At the DD-RSH-CAM level, Ce replacing Hf (CeHf) in polar orthorhombic HfO<sub>2</sub> [No. 29] shows a nearest-neighbour Ce–O distance, charge state 0 of 2.10 Å, a cerium displacement from the lattice site in the 0 charge state of 0.10 Å, a nearest-neighbour Ce–O distance, charge state -1 of 2.19 Å and a cerium displacement from the lattice site in the -1 charge state of 0.13 Å.

According to DD-RSH-CAM, Ce replacing Ti (CeTi) in rhombohedral Pb<sub>2</sub>ZrTiO<sub>6</sub> [No. 160] (remark: this charge state isn't settled) has a nearest-neighbour Ce–O distance, charge state +2 of 2.08 Å, a cerium displacement from the lattice site in the +2 charge state of 0.12 Å, a nearest-neighbour Ce–O distance, charge state 0 of 2.13 Å, a cerium displacement from the lattice site in the 0 charge state of 0.03 Å, a nearest-neighbour Ce–O distance, charge state -2 of 2.12 Å and a cerium displacement from the lattice site in the -2 charge state of 0.04 Å.